Computed values

Formula, Symmetry, Functional, Magnetic moment per atom [μB/atom]
TaZrSi3S, "Cmcm, no. 63", r²SCAN, 0.00